Simulation summary

## 2H-silver, +2.25% shear strain between [0001] and [11-20]
r2SCAN results
average nearest-neighbor distance ⟨dNN⟩: 2.886 angstrom
smallest first-neighbour distance of silver: 2.886 angstrom
longest center-to-vertex distance in the Ag coordination polyhedron: 2.948 angstrom